Computed values

Q: What does revPBE give for TiNbGe2Si2 (space group F222) (+2% strain along the [010] axis, no transverse cell relaxation)?
A: The DOS near E_F (about ±0.2 eV) is 0.291 states/eV per atom.